Within PBE0-D3(BJ)//ωB97X-D3(BJ), the gas-phase dissociative electron attachment e⁻ + TeCl(NCO) → Te(NCO)⁻ + Cl (remark: not checked against measurements) is found to have a thermochemical threshold energy at 0 K of 0.17 eV. An O atom (bonded to 1 Ga and 2 Zn at 1.80 to 2.03 Å) in amorphous In-Ga-Zn oxide (In:Ga:Zn = 4:2:3) (defect-free, quenched sample 3) was studied in HSE06 on r2SCAN geometries (remark: such values missed their lab check; a learned potential made the glass), where its quadrupole coupling C_Q of ¹⁷O equals 4.86 MHz. Within r2SCAN on HSE06 geometries, the (Mg_Si–V_N) defect complex in β-Si3N4 (P63/m, hexagonal) (charge -2, spin 1/2, on the N site with 3 Si at a mean 1.73 Å, about Cs symmetry, nucleus: Si with 3 N at 1.78 Å, with the most spin) is found to have a net spin on the atom (in its Voronoi cell) of 0.300 electrons. Within CCSD(T)//ωB97X-D3(BJ), SiH2⁻ formation from gaseous SiH2(C2H4) by electron-induced dipolar dissociation with loss of C2H4⁺ (remark: not checked against measurements) is found to have a thermochemical threshold energy at 0 K of 11.25 eV. A Ga atom (bonded to 4 O at 1.82 to 1.87 Å) (the highest in coupling of 3 such) in amorphous Ga2O3 (a-Ga2O3) (pristine, quenched model 2) was studied in LAK on r2SCAN geometries (remark: such values missed their lab check; a learned potential made the glass), where its quadrupole coupling C_Q of ⁷¹Ga equals 18.4 MHz. Within RPBE ΔSCF on r2SCAN+rVV10 geometries, an O atom (in C5MoO5; bonded to C; one of 5 alike) of the adsorbed product of the step Mo(CO)6 → Mo(CO)5* + CO* on Al(111) (clean surface) (θ = 0.91 nm⁻²) (remark: its lab check passed, but had no case like this; the product may have lower forms) is found to have a core-level O 1s binding energy (from the Fermi level, calibrated to one measured line) of 532.67 eV. Within r2SCAN+rVV10, the band of the Si-H stretch of SiH bonded to C and two Si (one mode per cell) at the reacting site after the step SiH4(g) → SiH3* + H* (at the two atoms of one dimer (bare Si and bare C)) on silicon (001) (clean, 2x1 reconstruction) (slab model with a cell area of 2.4 nm²) (remark: the structure has an imaginary mode, so may not be a minimum; the product may have lower forms) is found to have a harmonic wavenumber of 2169 cm-1, an anharmonic wavenumber (Morse estimate) of 2089 cm-1 and a harmonic wavenumber with D in place of H of 1560 cm-1. Within rev-vdW-DF2, NH2 on Ir(111) with 1.2 preadsorbed MeCp ligands per nm² (periodic surface cell of 1.61 square nanometres) is found to have a net Bader charge on the adsorbate of -0.23 e, a work function change on adsorption of -0.30 eV and a highest harmonic wavenumber of the adsorbate of 3424 cm-1. A surface Ti atom (bonded to 7 Si, and to O of the adsorbate; 0.1 Å below the adsorbate-free surface's top heavy atom) beside reacted O3 (split into 3 × O (on Si and Ti)) on bare, unpassivated (001) surface of the C54 polymorph of TiSi2 (θ = 0.64 nm⁻²) was studied in r2SCAN+rVV10 (remark: the thin slab distorts; the surface is metastable, as it has a lower form; other products may be lower), where its shortest bond length Ti-Si equals 2.52 Å, its longest bond length Ti-Si equals 2.75 Å and its bond length Ti-O (to the adsorbate) equals 2.17 Å. Within r2SCAN+rVV10//rev-vdW-DF2, the reaction WHCl5* + H* → WCl5* + H2* on W(110) (remark: the same calculation in rev-vdW-DF2 missed its lab check; a pose with a barely broken bond is lower; only an estimate, as no saddle converged) is found to have an activation barrier from the separately adsorbed reactants of 1.79 eV. a polar o-phase (Pca21) ZrO2 (110) film with 10 layers of metal ions and vacuum on both sides (polar c axis, bare surfaces) was studied in r2SCAN+rVV10 (remark: the same calculation in HSE06 missed its lab check; the k-mesh can miss a band edge), where its ionisation energy (from the bulk band edge, mean of both faces) equals 6.11 eV. Within PW6B95-D3(BJ)//ωB97X-D3(BJ), the gas-phase reaction Hf(CH3O)3Cp + Si(OH)2(OSiH3)2 → Hf(OSi(OH)(OSiH3)2)(CH3O)3 + CpH (second reactant: a molecular model of a geminal silanol; surface modeled: silica) (remark: not checked against measurements) is found to have a reaction enthalpy at 298 K of -21.4 kJ/mol.